DFT results

Cu atom inserted into amorphous Zn2SiO4, q = +2 e, Fermi level in mid-gap, arithmetic mean over the global-minimum sites of the cells
functional: HSE06 on r2SCAN geometries
remark: not checked against measurements; a learned potential made the glass
solution energy referenced to the isolated Cu atom: -3.08 eV

fluorosilicate glass (SiOF) with 7% F (modelled as Si36F8O68), one Cl2 molecule, at one cell's lowest site, centred 2.8 Å from the nearest atom of the undisturbed glass, closest contact Cl to O 2.82 Å
functional: r2SCAN+rVV10
remark: not checked against measurements; the glass is a bond-switching model
energy of solution from the gas phase (negative if energetically favourable): -0.46 eV
ZPE correction to the solution energy: 0.03 eV

RuAl (ruthenium aluminide) (space group Pm-3m), O at a vacancy trap on the Al sublattice, O coordinated by 2 Al and 2 Ru, one Ru displaced from its site onto the Al sublattice, vacancy formation energy included, O referenced to O2 gas and removed Al to elemental Al
functional: r2SCAN+rVV10 on rescaled r2SCAN geometries
remark: not checked against measurements
E_sol (no ZPE): 2.04 eV
dissolution energy with r2SCAN zero-point correction: 2.06 eV

TiSi (titanium monosilicide) (space group Pnma), O at a vacancy trap on the Ti sublattice, O adjacent to 1 Si and 2 Ti, including the cost of creating the vacancy, H2O as O source with H2 as by-product, elemental reservoir for the removed Ti
functional: PBEsol on rescaled r2SCAN geometries
remark: not checked against measurements
E_sol (no ZPE): 3.70 eV
dissolution energy with r2SCAN zero-point correction: 3.47 eV

methylated silica glass (SiCOH) with equal numbers of methyl groups and Si atoms (simulation cell Si22C22O33H66), one N2 molecule, lowest-energy solute site in one amorphous cell, centred 1.13 Å from the nearest atom of the solute-free host, minimum solute–host separation r(N–H) = 2.70 Å
functional: r2SCAN on r2SCAN+rVV10 geometries
remark: not checked against measurements; the glass is a bond-switching model
energy of solution from the gas phase (negative if energetically favourable): 0.00 eV

hydrogenated amorphous carbon with 36 atomic percent hydrogen (simulated as C96H54), one Xe atom, lowest-energy solute site in one amorphous cell, centred 2.79 Å from the nearest atom of the solute-free host, minimum solute–host separation r(Xe–H) = 2.85 Å
functional: r2SCAN+rVV10
remark: not checked against measurements; the glass is a bond-switching model
energy of solution from the gas phase (negative if energetically favourable): -0.36 eV
ZPE correction to the solution energy: 0.01 eV

one additional Co atom in an amorphous borosilicate network with four B atoms per 15 Si atoms, defect charge 0, energetically preferred site of each cell, arithmetic mean over cells
functional: r2SCAN
remark: not checked against measurements; the glass is a bond-switching model
solution energy relative to bulk Co: 3.49 eV
solution energy referenced to the isolated Co atom: -1.14 eV

an extra Cu atom in organosilicate glass (SiCOH) with one methyl group to three Si, charge +2, Fermi level at mid-gap, mean over cells' lowest sites
functional: PBEsol on r2SCAN geometries
remark: not checked against measurements; the glass is a bond-switching model
solution energy relative to bulk Cu: 5.61 eV
solution energy referenced to the isolated Cu atom: 1.54 eV

Ti5Si3 (space group P63/mcm), Al on Si's site
functional: optB86b-vdW on r2SCAN geometries
remark: not checked against measurements
E_sol(Al), μ_Al = E_bulk(Al), μ_Si = E_bulk(Si): 1.38 eV

single Cu impurity atom in a bond-switched amorphous SiO2 network at ordinary density, defect charge 0, energetically preferred site of each cell, arithmetic mean over cells
functional: r2SCAN+rVV10 on r2SCAN geometries
remark: not checked against measurements; the glass is a bond-switching model
solution energy relative to bulk Cu: 3.54 eV
solution energy referenced to the isolated Cu atom: -0.59 eV

TiSi2 (space group Fddd), interstitial Cl, most stable site, Cl takes a site of Si and pushes that atom out, Cl next to 5 Ti and 10 Si, host Si displaced off the lattice sites, Cl taken from HCl with release of H2
functional: r2SCAN+rVV10 on rescaled r2SCAN geometries
remark: not checked against measurements
E_sol (no ZPE): 4.23 eV
dissolution energy with r2SCAN zero-point correction: 4.23 eV

an extra Rh atom in amorphous Al2O3, charge +2, Fermi level at mid-gap, mean over cells' lowest sites
functional: PBEsol on r2SCAN geometries
remark: not checked against measurements; a learned potential made the glass
solution energy relative to bulk Rh: 3.75 eV
solution energy referenced to the isolated Rh atom: -2.93 eV